According to HSE06, V₇Co₆ (space group R3̄m) (remark: doubtful: it includes the strain energy of another functional's geometry) has a formation energy of 0.16 eV/atom.
According to vdW-DF-C09, zinc at the indium position (Zn_{In}) in ordered In₀.₅Ga₀.₅Sb (space group I4̄2d) (substitution level 1/8) (remark: doubtful: it includes the strain energy of another functional's geometry) has a substitution energy of 0.52 eV.
At the HSE06 level, silicon at the aluminum position (Si_{Al}) (12-fold site) in Ti₂Co₃Al₃ (space group P4mm) (substitution level 1/12) shows a substitution energy of -0.27 eV.
At the r2SCAN level, Rh substituting for Ir (next to 6 Ga and 7 Ir) in Ir2Ga (space group P2/m) (1 in 16) shows a density of states within about 0.4 eV of the Fermi level of 0.524 states/eV per atom.
At the rVV10 level, an atomically thin sheet of InGa₃Se₃S (space group Pm) (1-layer) shows a formation energy of -0.50 eV/atom.
At the MACE-MPA-0 (machine-learned potential) level, Li₄Cd₂Si₂SeS₅Te₂ (space group P1) shows a transverse speed of sound in a polycrystal of 2.104 km/s and an elastic Debye temperature of 243.4 K.
According to r2SCAN, Hf substituting for Ta in TaNb2VN4 (space group Pmm2) (1 in 4) has a computed gap between filled and empty levels of 0.000 eV.
At the HSE06 level, Zr₂Ge (space group I4/mmm) shows a density of states within about 0.2 eV of the Fermi level of 0.499 states/eV per atom.
At the r2SCAN level, cubic barium tin oxide (space group Pm3̄m) shows a bulk modulus of 160 GPa. As measured, BaSnO3 (Pm-3m) has a bulk modulus of 146 GPa (cubic, ceramic).
According to SOGGA, V₃Mo (space group Immm) (remark: doubtful: it includes the strain energy of another functional's geometry) has a formation energy of -0.07 eV/atom.
At the rVV10 level, PbGe₃Se₄ (space group Pm) shows a density of 5.623 g/cm³, a mean distance to the nearest neighbour of 2.637 Å, a lattice constant a of 6.870 Å, a lattice constant b of 3.953 Å, a lattice constant c of 8.376 Å and a β of the conventional cell of 105.9 °.
At the r²SCAN50 level, germanium at the phosphorus position (Ge_{P}) in CaPS₃ (space group P2₁/c) (substitution level 1/8) shows a computed gap between filled and empty levels of 3.486 eV, a net spin moment of the cell of 1 μB and a largest spin moment on one atom of 0.122 μB.
At the r2SCAN level, the (010) surface of La₂Ni₂Ga (space group C2/c) (d_slab = 8.2 Å) shows a density of states within about 0.2 eV of the Fermi level of 0.749 states/eV per atom.
At the HSE06 level, phosphorus at the tellurium position (P_{Te}) (site 5 of 6) in MgCd₂Te₃ (space group P3m1) (substitution level 1/18) shows a computed widest gap near the Fermi level of 1.862 eV and a computed gap between filled and empty levels of 0.000 eV.
At the r2SCAN level, Ag₃BiO₄ (space group P4̄3n) shows a density of 8.582 g/cm³, a mean distance to the nearest neighbour of 2.210 Å, a lattice constant a of 6.135 Å and a mean distance from Bi to its 4 nearest neighbours of 2.355 Å.
At the HSE06 level, Al₂MoO₆ (space group P4₂/mnm) shows a computed smallest direct gap of 2.324 eV.
According to MS-PBEl, Ni₃AsS (space group Pmc2₁) has a density of states within about 0.2 eV of the Fermi level of 0.714 states/eV per atom.
According to HSE06, Sr₃PbZr₄Se₁₂ (space group Pm) (remark: doubtful: it includes the strain energy of another functional's geometry) has an energy of mixing from SrZrSe3 and PbZrSe3 in the Pnma structure of 9.949 meV/atom.
At the PBEsol level, strontium at the calcium position (Sr_{Ca}) in CaYS₂ (space group P6₃/mmc) (substitution level 1/8) shows a substitution energy of 0.08 eV.
According to r2SCAN, CoRuCu₁₆ (space group C2/m) (remark: doubtful: it includes the strain energy of another functional's geometry) has an energy of mixing from CoCu8 and RuCu8 in the I4/mmm structure of -6.306 meV/atom.
At the r²SCAN+SOC level, NbSi (space group P2₁3) shows a density of states within about 0.4 eV of the Fermi level of 0.452 states/eV per atom.
At the PBEsol level, the (100) surface of Cs₂BaI₄ (space group C2/m) (d_slab = 13.4 Å) shows an ionization potential of 5.54 eV.
According to MACE-MPA-0 (machine-learned potential), Ga₃AlSb₂As₂ (space group Amm2) has a formation energy of -0.25 eV/atom.
According to HISS, the (001) surface of SrMgGe (space group Pnma) (d_slab = 8.5 Å) has a computed smallest direct gap of 0.431 eV.